* LiLa2CuO2Te2 (P-4m2): r²SCAN electron DOS effective mass 2.0 m_0, NC (300 K) 7e+19 cm⁻³, energy separation to the next conduction band 0.00 eV, hole eff. mass 0.65 m_0, DOS effective mass m*_DOS (holes) 2.1 m_0, Nv at 300 K 7.4e+19 cm⁻³
* Au2Sb3Xe2F19 (P-1): r2SCAN+rVV10 electron DOS effective mass 16 m_0, NC (300 K) 1.5e+21 cm⁻³, energy separation to the next conduction band 2.15 eV, hole eff. mass 6.7 m_0, DOS effective mass m*_DOS (holes) 10 m_0, Nv at 300 K 8.1e+20 cm⁻³
* intermetallic TiFeIrGa (F-43m): r²SCAN electron DOS effective mass 7.6 m_0, NC (300 K) 5.3e+20 cm⁻³, spacing of the two lowest conduction bands in the spin channel of the CBM 0.00 eV, hole eff. mass 0.29 m_0, DOS effective mass m*_DOS (holes) 0.56 m_0, Nv at 300 K 1e+19 cm⁻³
* cesium calcium nickel fluoride (Cs4CaNi3F12) (R-3m): r2SCAN+U electron DOS effective mass 17 m_0, NC (300 K) 1.8e+21 cm⁻³, spacing of the two lowest conduction bands in the spin channel of the CBM 0.00 eV, energy offset to the CBM of the other spin channel 1.05 eV, DOS effective mass m*_DOS (holes) 19 m_0, Nv at 300 K 2e+21 cm⁻³